Crystal	Symmetry	Method	Result	experiment
brizziite (sodium metaantimonate)	-	r2SCAN+rVV10	volumetric mass density 5.01 g/cc; formation energy with respect to competing phases -75 meV atom⁻¹; atomisation energy per atom 4.33 eV/atom	density = 4.82 g/cm³ (brizziite, specific gravity)
SrGeP2	Pna21	r2SCAN+rVV10	volumetric mass density 3.72 g/cc; formation energy with respect to competing phases 93 meV atom⁻¹; atomisation energy per atom 3.93 eV/atom	-
rhombohedral P2Br2Cl5	R3	r2SCAN+D4	volumetric mass density 2.37 g/cc; formation energy with respect to competing phases 39 meV atom⁻¹	-
tetragonal copper cobalt germanium sulfide	I-42m	r²SCAN	volumetric mass density 4.43 g/cc; formation energy with respect to competing phases -6 meV atom⁻¹; atomisation energy per atom 3.98 eV/atom	density = 4.348 g/cm³ (tetragonal, X-ray density)
tetragonal PbAu2S2	I4_1/amd	optB86b-vdW	volumetric mass density 9.33 g/cc; formation energy with respect to competing phases 50 meV atom⁻¹	-
Ni9O10	P-1	r2SCAN+U	volumetric mass density 6.39 g/cc	-
orthorhombic GdPdP	Pnma	r²SCAN	volumetric mass density 8.88 g/cc; formation energy with respect to competing phases 30 meV atom⁻¹; atomisation energy per atom 5.16 eV/atom; total DOS at the Fermi energy 0.04 per eV per atom	-
tetragonal GeNbO4	I4_1/a	r2SCAN+rVV10	volumetric mass density 6.37 g/cc; formation energy with respect to competing phases 101 meV atom⁻¹; atomisation energy per atom 6.03 eV/atom	-
cubic Pd2ZnAl	Fm-3m	r²SCAN	volumetric mass density 9.02 g/cc; formation energy with respect to competing phases 12 meV atom⁻¹; atomisation energy per atom 4.06 eV/atom; total DOS at the Fermi energy 0.34 per eV per atom	-
orthorhombic Ni5SnSi4	Cmc2_1	PBEsol	volumetric mass density 6.75 g/cc; total DOS at the Fermi energy 0.27 per eV per atom	-
trigonal LuCuTe2	P3m1	r2SCAN+rVV10	volumetric mass density 7.58 g/cc; formation energy with respect to competing phases 37 meV atom⁻¹; atomisation energy per atom 4.37 eV/atom	-
cubic Pd3Sb	Fm-3m	r²SCAN	volumetric mass density 11.26 g/cc; formation energy with respect to competing phases 57 meV atom⁻¹; atomisation energy per atom 4.08 eV/atom; total DOS at the Fermi energy 0.44 per eV per atom	-
monoclinic AgCuS4	P2/m	r2SCAN+rVV10	volumetric mass density 4.64 g/cc; formation energy with respect to competing phases 19 meV atom⁻¹; atomisation energy per atom 3.40 eV/atom; total DOS at the Fermi energy 0.42 per eV per atom	-
V4CN3	P63/mmc	r²SCAN	volumetric mass density 6.22 g/cc; formation energy with respect to competing phases 67 meV atom⁻¹; atomisation energy per atom 6.18 eV/atom; total DOS at the Fermi energy 0.36 per eV per atom	-
tetragonal Fe6PtGa	P4/mmm	r²SCAN	volumetric mass density 9.83 g/cc; formation energy with respect to competing phases 65 meV atom⁻¹; atomisation energy per atom 4.68 eV/atom; total DOS at the Fermi energy 0.58 per eV per atom	-
triclinic phosphorus(V) sulfide	P-1	r2SCAN+D4	volumetric mass density 2.08 g/cc; formation energy with respect to competing phases -8 meV atom⁻¹	density = 2.03 g/cm³ (given as relative density)
tetragonal CsAgCl3	I4/mmm	r²SCAN	volumetric mass density 4.14 g/cc; formation energy with respect to competing phases -36 meV atom⁻¹; atomisation energy per atom 2.83 eV/atom; total DOS at the Fermi energy 0.17 per eV per atom	-
cubic CsFeTiO4	F-43m	r2SCAN+U+rVV10	volumetric mass density 3.31 g/cc	-
hexagonal SrRh3Zn2	P6/mmm	r²SCAN	volumetric mass density 8.39 g/cc; atomisation energy per atom 3.90 eV/atom; total DOS at the Fermi energy 0.81 per eV per atom	-
monoclinic Hf3Te2S2Br4	P2/m	r2SCAN+rVV10	volumetric mass density 6.13 g/cc; formation energy with respect to competing phases 37 meV atom⁻¹; atomisation energy per atom 4.81 eV/atom	-
hexagonal Co3Ni	P6_3/mmc	r²SCAN	volumetric mass density 9.19 g/cc; formation energy with respect to competing phases 8 meV atom⁻¹; atomisation energy per atom 4.72 eV/atom; total DOS at the Fermi energy 0.57 per eV per atom	-
GdZn	Pm-3m	r²SCAN	volumetric mass density 8.03 g/cc; atomisation energy per atom 3.09 eV/atom; total DOS at the Fermi energy 0.61 per eV per atom	density = 7.923 g/cm³ (CsCl type, powder, 302 K, X-ray diffraction)
anti-PbCl2-type dicesium selenide	-	r²SCAN	volumetric mass density 4.26 g/cc; formation energy with respect to competing phases -179 meV atom⁻¹; atomisation energy per atom 2.58 eV/atom	Cs2Se (phase not stated): density = 4.39 g/cm³ (pycnometric), cohesive energy = 2.85 eV per atom (heats of formation)
TlMnF4	C2/c	r2SCAN+U+rVV10	volumetric mass density 6.34 g/cc; formation energy with respect to competing phases -33 meV atom⁻¹	-